DFT results

| Crystal | System | Method | Remark | E_B(Ta 4f7/2) (E_F = 0, calibrated to one experimental line) [eV] |
|---|---|---|---|---|
| TaN(100) (cubic, clean, distorted) | surface Ta atom (bonded to 5 N, and to F and Mo of the adsorbate; 0.2 Å below the adsorbate-free surface's top heavy atom) beside reacted MoF6 (split into F5Mo (on N and Ta) and F (on Ta)), coverage 0.65 per nm² | RPBE ΔSCF on r²SCAN+rVV10 geometries | its lab check passed, but had no case like this; the thin slab distorts; the surface is metastable, as it has a lower form; the slab is probably too thin, so it may be 0.4 eV off; its calibration, in a metal, may not carry over; other products may be lower | 24.19 |